Calculated properties

Hf4 In1 Rh1 (P4/mmm, tetragonal) by SG4 => formation energy from the elements -0.4 eV per atom
Cd5 S2 Se3 (Imm2, orthorhombic) by TPSSh => computed min. direct gap 1.504 eV
Al1 Ga5 In2 N8 (P3m1, trigonal) by GFN1-xTB (tight binding) => atomic volume 14 A^3/atom
ScPd2Sb (I4/mmm) by PET-MAD-S 1.6 (machine-learned potential) => atomic volume 18 A^3/atom